Calculated properties

NiGeS [Pbca] / HSE / calculated smallest direct gap: 0.49 eV
Na2S3 [C2/c] / r2SCAN+rVV10 / calculated smallest direct gap: 1.45 eV
LiLu2AgMg8S12 [P1] / HSE / calculated smallest direct gap: 3.62 eV
In2MoN4 [Fd-3m] / HSE / calculated smallest direct gap: 2.42 eV
Rb4FeCrO8 [P21/m] / r2SCANh / calculated smallest direct gap: 3.20 eV / density: 3.75 g/cc / energy relative to competing phases: 0 meV per atom
MgSnAs2 [P-4m2] / HSE / calculated smallest direct gap: 0.69 eV
CaAl9Bi2Sb7Te [R3m] / HSE / calculated smallest direct gap: 1.28 eV
Ca5Al6O14 [Cmc21] / r²SCAN / calculated smallest direct gap: 4.99 eV